DFT results

With DFT (r2SCAN), we obtain for Ga6P3As2Sb in Pmm2 a computed widest gap near the Fermi level of 0.985 eV and a computed gap between filled and empty levels of 0.985 eV.
With r2SCAN+D3(BJ), we obtain for the point defect v_V× (next to 2 S and 4 Se) in orthorhombic MoS₃SeV in Pmm2, orthorhombic (supercell size: 24 atoms) a density of states within about 0.4 eV of the Fermi level of 0.528 states/eV per atom.
With DFT (r2SCAN), we obtain for a (112̄0)-oriented surface of rhombohedral hafnium carbide (Hf₃C₂) in R3̄m, rhombohedral (film thickness 9.8 Å) a work function of 3.24 eV.
Calculations on a sheet of rhombohedral indium monoselenide (2 monolayers) with HSE06+D3 yield an ionization energy of 6.14 eV.